{"formula": "MgHfSiO5", "sg": "#9", "xc": "r2SCAN+D3(BJ)", "ε(0)": 11}
{"formula": "Rb2CdF2I2", "sg": "#139", "xc": "DFT (r2SCAN)", "ε(0)": 8}
{"formula": "K3RbGe2As4", "sg": "#8", "xc": "DFT-PBEsol", "remark": "doubtful", "ε(0)": 12}
{"formula": "scheelite hafnium germanate", "case": "under uniaxial strain of +2.4% in the [100] direction", "xc": "DFT-PBEsol", "ε(0)": 18}
{"formula": "Cs2HgGeSe4", "sg": "#121", "case": "under uniaxial strain of -3.6% in the [110] direction", "xc": "DFT (r2SCAN)", "ε(0)": 10}
{"formula": "LiNbSO6", "sg": "#146", "xc": "DFT-PBEsol", "ε(0)": 51}
{"formula": "Na3ClF2", "sg": "P-3m1", "xc": "DFT-PBEsol", "ε(0)": 6}
{"formula": "ZnC4H4Se4", "sg": "#5", "xc": "DFT (r2SCAN)", "ε(0)": 5}
{"formula": "BaPbBO3Br", "sg": "#143", "case": "ε_biax = +1.2% in the (0001) plane", "xc": "DFT-PBEsol", "ε(0)": 10}
{"formula": "NaBaIrH6", "sg": "#216", "xc": "PBEsol+D3(BJ)-ATM", "ε(0)": 9}
{"formula": "Mg3Zn5S5Se3", "sg": "#156", "xc": "DFT (r2SCAN)", "ε(0)": 8}
{"formula": "Lu2BiSbO6", "sg": "#146", "case": "ε_biax = -1% in the (0001) plane", "xc": "DFT (r2SCAN)", "ε(0)": 10}